formula  symmetry  system  functional  E_vac − E_F [eV]
MnNb3Se6  P6322  (10-10)-oriented surface, a half layer of Nb2Se4 termination above MnNb2Se4  r²SCAN  4.60
La-123 (Ba2LaCu3O7)  -  (001)-oriented surface, Ba termination above O  r²SCAN  2.06
AlB2-type YB2  P6/mmm  (10-11)-oriented surface, B termination above Y  r²SCAN  3.20
MgHfZrPd  P4mm  (001)-oriented surface, Mg termination above Pd  r²SCAN  3.15
Ti7MoN8  Fm-3m  (111)-oriented surface, a half layer of Ti termination above 4 N  r²SCAN  3.74
PrRu4Sb12  Im-3  (100)-oriented surface, PrSb4 termination above 4 Sb  r²SCAN  4.43
Ca3GeN  Pm-3m  (210) surface, ending in CaGe over Ca2N  r²SCAN  3.08
NbNi4Rh  F-43m  (110)-oriented surface, 2 Ni termination above NbNi2Rh  r²SCAN  4.35
Y5Sb4S  I4/m  (110)-oriented surface, YSb termination above YSb  r2SCAN+rVV10  3.82
Y2Ni12P7  P-6  (11-20) surface, ending in Y (out of Y2P) over NiP and P  r²SCAN  3.56
Magnéli phase V5O9  P-1  (010) surface, ending in O over 2 O  r²SCAN  4.92
BaFeNiAs2  I-4m2  (001)-oriented surface, a half layer of Ba termination above As  r²SCAN  1.24
VMnNiPt  Pmmm  (001) surface, ending in NiPt over VMn  r²SCAN  4.66
Y3GaO  Cmcm  (010)-oriented surface, a half layer of O termination above Y  r²SCAN  3.19
Mn3Cr2Te8  P-3m1  (0001) surface, ending in half a plane of Cr over 3 Te  r2SCAN+rVV10  4.64
rock-salt YS  -  (100)-oriented surface, YS termination above YS  r²SCAN  2.25
Mn5Si3-type Zr5Si3  P63/mcm  (10-10)-oriented surface, ZrSi termination above Zr  r²SCAN  3.65
ZrP2  Pnma  (001)-oriented surface, P termination above P  r²SCAN  5.57
Cu2AlSe2S  Cc  (110)-oriented surface, Cu termination above S  r²SCAN  5.14
ErNiB4  Pbam  (100) surface, ending in B over B, ErNiB, B, B, ErNiB, B, B, B and B  r²SCAN  4.45
Y3Pt2Ga9  Immm  (011)-oriented surface, Ga termination above Y  r²SCAN  3.76
V5SiB2  I4/mcm  (101) surface, ending in half a plane of V over B, V and V  r²SCAN  4.10
CaPt5  P6/mmm  (10-11)-oriented surface, Pt termination above Pt and CaPt2  r²SCAN  4.86
CuSnSbS4  Imma  (011) surface, ending in half a plane of Sn over Cu  r²SCAN  4.83
Mg2B25  P-4n2  (001)-oriented surface, 2 B termination above 10 B  r²SCAN  5.00
CaLaFe2O6  Pmn21  (100)-oriented surface, CaLaO2 termination above 2 O  r²SCAN  2.98
Ni2ZrSb  P63/mmc  (0001)-oriented surface, Zr termination above Ni  r²SCAN  2.97
La3Ni3Si7  Amm2  (011)-oriented surface, a half layer of La termination above Si, Ni, Si, La, Si and Ni  r²SCAN  3.40
Eu3As2S8  R-3c  (10-11)-oriented surface, Eu termination above S  r2SCAN+rVV10  3.86
SrPd2P2  I4/mmm  (101)-oriented surface, P termination above Pd  r²SCAN  4.64
Th6Mg23  Fm-3m  (110)-oriented surface, 2 Mg termination above 2 Th  r²SCAN  3.52
Ti2GeN  P63/mmc  (0001)-oriented surface, Ti termination above N  r²SCAN  4.80